{"compound": "Sc2RuZnC", "space_group": "P4/mmm, no. 123", "method": "r2SCAN", "formation enthalpy [eV per atom]": -0.53}
{"compound": "Ti5WC5", "space_group": "C2/m, no. 12", "method": "r2SCAN", "formation enthalpy [eV per atom]": -0.82}
{"compound": "Pt12Cu3Al", "space_group": "P4/mmm", "method": "r2SCAN", "formation enthalpy [eV per atom]": -0.28}
{"compound": "TaRu", "space_group": "Pmma, no. 51", "method": "r2SCAN", "formation enthalpy [eV per atom]": -0.40}